1. 4H-SiC, N_i, 4H phase, 1 × 10^20 cm^-3 of defects with charge -1, ignoring scattering by free carriers, mean over crystal directions: r2SCAN + T-matrix and Boltzmann transport (remark: this method missed its lab check on dopants that give free carriers; the defect's scattering is probably a little low) κ_L reduction at room temperature 56 %, thermal resistivity increment ΔW (300 K) 3.0 m K/kW
2. wurtzite ZnO (P6_3mc), Pb_Zn, uncharged defects at 1E20/cm3, mean over crystal directions: HSE06 (partly with r2SCAN force constants) + T-matrix and Boltzmann transport (remark: the same calculation in r2SCAN missed its lab check) κ_L reduction at room temperature 50 %, thermal resistivity increment ΔW (300 K) 19 m K/kW